Simulation summary

With PBEsol ΔSCF on r2SCAN geometries, we obtain for the Zn_Ga–Li_i complex in wurtzite GaN (P6_3mc) (charge 0, atom: Li with 5 N at 1.93 to 2.50 Å, 1 Zn at 2.24 Å and 5 Ga at 2.32 to 2.50 Å, part of the defect) (remark: such values missed their lab check, which had only other elements) a core-level Li 1s binding-energy shift (relative to Li on Ga's site at charge -2) of 3.20 eV.